Benchmark for CaFeAsF (P4/nmm)

### Density
| source | value | notes |
|---|---|---|
| r2SCAN | 4.79 g/cm³ | calculated |
| expt. | 4.89 g/cm³ | ZrCuSiAs type, single crystal, X-ray density |